First-principles data

We ran EAM (force field) on Co2NiCu in I4/mmm and found that its volume is 11 Å3/atom. When BiTiO₃ in Pm-3m (under 8 GPa) is calculated with SevenNet-l3i5 (machine-learned potential), the volume is 12 Å3/atom. We ran LAK on HfSnO₄ in P-4m2 and found that its volume is 11 Å3/atom. When Ga₅AlP₆ in P3m1 is calculated with PET-OMat-S (machine-learned potential), the volume is 21 Å3/atom.